First-principles data

1. ScInAlN3 (space group C2/c), neutral N vacancy (site 1 of 2), 36-atom cell: LDA computed widest DOS gap near the Fermi level E$_F$ 1.254 eV, computed HOMO-LUMO gap 0.000 eV
2. NbW$_2$Mo$_2$S$_{10}$, neutral S vacancy (next to 2 Mo and 1 Nb) in a sheet, 30-atom cell: HLE17 computed widest DOS gap near the Fermi level E$_F$ 0.428 eV, computed HOMO-LUMO gap 0.000 eV